Task: estimate the PBEsol result for ordered Zn0.5Hg0.5B2CSi [Pm] (remark: doubtful: the cell and its end members may not have kept one structure).
Answer: mixing enthalpy with respect to Pmn21 HgB2CSi and Pmn21 ZnB2CSi -0.271 meV per atom